formula	symmetry	system	method	remark	result
tetragonal silver gallium sulfide	-	neutral silver vacancy (VAg), 32-atom cell	LAK	doubtful	M_tot per cell 0.914 μ_B
TaNbO5	Pmc21	nitrogen-on-oxygen substitution (NO) (next to 1 Nb and 2 Ta), 1 in 20	PBEsol	-	M_tot per cell 1 μ_B; max. atomic spin moment ms 0.453 μ_B
In3GaSe4	P3m1	phosphorus-on-selenium substitution (PSe) (site 1 of 4), 1 in 16	r2SCAN+D4	doubtful: the moment doesn't fit the electron count, so bands are partly filled on this k-mesh	M_tot per cell 0.556 μ_B; max. atomic spin moment ms 0.079 μ_B
α-quartz silica	-	gallium-on-silicon substitution (GaSi), 1 in 9	PBE	-	M_tot per cell 1 μ_B; max. atomic spin moment ms 0.151 μ_B